Simulation summary

At the PBEsol on rescaled r2SCAN geometries level, an Ar interstitial defect (Ar_i) in Ta2N in P-31m, trigonal (Ar partial pressure 1 bar, compound phases not considered) (remark: not checked against measurements; the lowest interstitial has a host atom off its site, which may take a high barrier to reach; in the undisturbed crystal it would dissolve less, bind to vacancies more strongly and perhaps move faster) shows a base-10 logarithm of the solid solubility of argon at 100 °C in atoms per matrix atom of -163.4, a base-10 logarithm of the solid solubility of argon at 400 °C in atoms per matrix atom of -93.7 and a base-10 logarithm of the solid solubility of argon at 800 °C in atoms per matrix atom of -61.4.
According to r2SCAN meta-GGA, an Ar interstitial defect (Ar_i) in ScAl in Pm-3m, cubic (Ar partial pressure 1 bar, compound phases not considered) (remark: not checked against measurements) has a base-10 logarithm of the solid solubility of argon at 100 °C in atoms per matrix atom of -108.2, a base-10 logarithm of the solid solubility of argon at 400 °C in atoms per matrix atom of -63.0 and a base-10 logarithm of the solid solubility of argon at 800 °C in atoms per matrix atom of -41.9.